am-InGaZnO4, O atom (bonded to 1 In, 2 Ga and 1 Zn; to 1 In and 2 Ga without the defect; 3.56 Å from the defect) at an O vacancy (charge 0; the missing O was bonded to 3 In and 1 Zn; nearest metals In at 1.7 Å, Zn at 1.7 Å, In at 2.3 Å, In at 2.6 Å and Ga at 3.6 Å) by DFT-r2SCAN (remark: such values missed their lab check; a learned potential made the glass) → C_Q (e²qQ/h) of ¹⁷O 3.73 MHz, EFG tensor asymmetry 0.23
zinc-blende GeSi in F-43m, Fe on Ge's site, ordered model, charge -1, 1 unpaired electron, no free-carrier scattering, 1e20 defects/cm³ by HSE06 (partly with r2SCAN force constants) + T-matrix and Boltzmann transport (remark: the same calculation in r2SCAN missed its lab check on dopants that give free carriers; leaves out scattering by the defect's spin or reorientation; rough, as its electronic state depends on the k-points; the real, disordered material conducts heat much less well) → κ_lat(200 K) 37.2 W/m·K, κ_lat(400 K) 26.6 W/m·K, κ_lat(600 K) 21.6 W/m·K
an isolated pair of neutral Y and Sn atoms, lowest electronic state found, spin-unrestricted by scalar-relativistic r2SCAN → S² expectation value at an internuclear distance of 0.7 Å 3.76, S² expectation value at an internuclear distance of 0.8 Å 0.75, S² expectation value at an internuclear distance of 0.9 Å 0.75, S² expectation value at an internuclear distance of 1 Å 0.75, S² expectation value at an internuclear distance of 1.1 Å 0.75, S² expectation value at an internuclear distance of 1.2 Å 0.75
gas-phase reaction PEt3 → PEt2 + Et by r2SCAN-D4//PBE0-D3(BJ) → enthalpy of bond dissociation at 298 K 265.3 kJ mol⁻¹
a vacancy of Hf beside a vacancy of S in free-standing monolayer 1T-HfS2 by rev-vdW-DF2 (remark: not checked against measurements) → binding energy of the complex (positive = bound) for neutral defects 2.65 eV
clean W(110) surface, reaction Mo(PhEt)2 → C16H19Mo* + H* (by C-H scission; Mo(PhEt)2 = bis(ethylbenzene)molybdenum) at a full inhibitor layer of trimethoxy(propyl)silane (bound by Si(nPr)(OMe)3 → SiC5H13O2* + CH2O* + ½ H2; 2.0 per nm²), surface cell area 1.48 nm², p = 10 Pa by transition-state theory on r2SCAN+rVV10 (remark: not checked against measurements; the inhibitors move aside, over an unknown barrier; with estimated vibrations) → activation energy of the reaction from the adsorbed state, from the local Arrhenius slope at 250 °C 1.92 eV, log10(ν / s⁻¹) of the reaction out of the adsorbed state at 250 °C 11.6, lg(k/s⁻¹) for the reaction starting from the adsorbed state, 250 °C -6.9, log10 of the backward rate constant (s⁻¹) at 250 °C 7.0, log10 γ (γ = reaction probability per collision) at 250 °C -18.0
amorphous In-Ga-Zn oxide (In:Ga:Zn = 5:1:3), O atom (bonded to 1 In and 2 Zn; to 2 In and 2 Zn without the defect; 3.23 Å from the defect) at interstitial H (charge -1; as a hydroxyl; nearest metals Zn at 2.7 Å, In at 2.8 Å, In at 2.8 Å, In at 2.8 Å and Zn at 2.9 Å) by LAK on r2SCAN geometries (remark: such values missed their lab check; a learned potential made the glass; it may ionize in a larger cell; metals trap two of the electrons, and in HSE06 such forms are almost never as stable as charge +1; includes a lasting rearrangement of the glass; the sign means little, as η is near 1) → C_Q (e²qQ/h) of ¹⁷O 3.66 MHz
a-SiO2 with an OH site density of 4.1 sites/nm², reaction [C4H10O2Si]H* + HfCl4 → [C4H10O2Si]HfCl3* + HCl at a full inhibitor layer of butyltrihydroxysilane (bound by Si(nBu)(OH)3 + H* → SiC4H11O2* + H2O; 2.8 per nm²), less one molecule per cell,, surface cell area 1.45 nm², p = 10 Pa by transition-state theory on ωB97M-V//r2SCAN+rVV10 (remark: not checked against measurements; one patch of a glass that a learned potential made; the slab has a lower form; with estimated vibrations) → lg(k/s⁻¹) for the reaction starting from the adsorbed state, 250 °C 5.7